Calculated properties

[DFT (r2SCAN)] K2HgGeS4 (I-42m): rigidity modulus = 14 GPa, Young's modulus = 35 GPa
[r²SCAN+rVV10] NaY2TiO5Cl (P4/nmm): magnetic moment = 0.00 μB per atom